According to GGA-PBE, trigonal PtTa4C4Sn (space group P3m1) (remark: doubtful: it includes the strain energy of another functional's geometry) has a formation energy per atom of 0.09 eV/atom. At the GGA-PBE level, hexagonal AuPdIn (space group P6_3/mmc) (remark: doubtful: it includes the strain energy of another functional's geometry) shows a formation energy per atom of -0.32 eV/atom. According to PET-OMAD-S (machine-learned potential), Sn3Si5 (space group P-43m) has a formation energy per atom of 0.13 eV/atom. At the r²SCAN level, MoGeSi (space group I4mm) shows a formation energy per atom of -0.25 eV/atom. According to r²SCAN, monoclinic Cd3ZnTe2Se2 (space group Pm) (remark: doubtful: it includes the strain energy of another functional's geometry) has a formation energy per atom of -0.65 eV/atom. According to revPBE, monoclinic NbTi3O8 (space group P2/m) has a formation energy per atom of -2.83 eV/atom. According to LAK, monoclinic In2GaAlO6 (space group Cm) (remark: doubtful: it includes the strain energy of another functional's geometry) has a formation energy per atom of -2.27 eV/atom. According to GGA-PBE, LiScZn2O4 (space group P4/mmm) has a formation energy per atom of -1.78 eV/atom. According to MACE-MPA-0 (machine-learned potential), orthorhombic IrNi3Si8 (space group Cmmm) has a formation energy per atom of -0.39 eV/atom. According to GGA-PBE, monoclinic NiPt3Si4 (space group Pm) has a formation energy per atom of -0.63 eV/atom. At the GGA-PBE level, Au4In7Sb (space group R3m) shows a formation energy per atom of -0.21 eV/atom. According to PBE+D4, monoclinic Zn4Te2SSe (space group C2) (C2 ordering) (remark: doubtful: it includes the strain energy of another functional's geometry) has a formation energy per atom of -0.63 eV/atom. At the MACE-MPA-0 (machine-learned potential) level, orthorhombic Ba3ZrTi2O9 (space group Pmm2) shows a formation energy per atom of -3.27 eV/atom. According to PET-MAD-S 1.6 (machine-learned potential), rhombohedral Sn4S4SeTe3 (space group R3m) has a formation energy per atom of -0.34 eV/atom. At the MACE-MPA-0 (machine-learned potential) level, rhombohedral LiLaPCl (space group R3m) (remark: doubtful: it includes the strain energy of another functional's geometry) shows a formation energy per atom of -1.49 eV/atom. At the GGA-PBE level, tetragonal lutetium orthotantalate (space group P-4m2) shows a formation energy per atom of -3.12 eV/atom.